DFT results

diffusion Monte Carlo on cohesion (with LDA's fixed nodes) predicts that monoclinic Na3BS3 (sodium orthothioborate) in #15 has an E_coh (DMC) of 3.73 eV per atom.